In experiments on Al2SiO5 (Pnma), the density is 3.25 g/cm³ (sillimanite, 293 K). At the r2SCAN meta-GGA level, sillimanite (Al2SiO5) in Pnma shows a ρ_calc of 3.24 g/cm³, an energy above the convex hull of competing phases of -2 meV atom⁻¹ and an E_coh per atom of 6.46 eV/atom.
According to r2SCAN meta-GGA, scandium titanium nitride (ScTiN2) in Fd-3m has a ρ_calc of 4.87 g/cm³, an energy above the convex hull of competing phases of -2 meV atom⁻¹, an E_coh per atom of 6.64 eV/atom and a DOS(E_F) of 0.30 per eV per atom.